Computed values

Q: What does LAK give for CrNbVN3 (P-62m) (remark: doubtful: it includes the strain energy of another functional's geometry)?
A: The total-energy difference E − E(ordered P-6) is 5.804 meV/atom.

Q: What does WC give for CaMgCuS3 (P-62c) (remark: doubtful: it includes the strain energy of another functional's geometry)?
A: The total-energy difference E − E(ordered P-6) is 29.23 meV/atom.

Q: What does DFT-r2SCAN give for hexagonal TaWTiN<sub>3</sub> (P-62m) (remark: doubtful: it includes the strain energy of another functional's geometry)?
A: The total-energy difference E − E(ordered P-6) is 2.499 meV/atom.

Task: estimate the rSCAN result for hexagonal TaNbTiN<sub>3</sub> (P-62m) (remark: doubtful: it includes the strain energy of another functional's geometry).
Answer: total-energy difference E − E(ordered P-6) -3.903 meV/atom